Simulation summary

Crystal & Space group & Functional & Remark & E$_f$ [eV/atom] \\
\hline
Ga$_2$Mo$_3$TiC$_2$ & P3m1, trigonal & DFT-HSE06 & doubtful: it includes the strain energy of another functional's geometry & -0.38 \\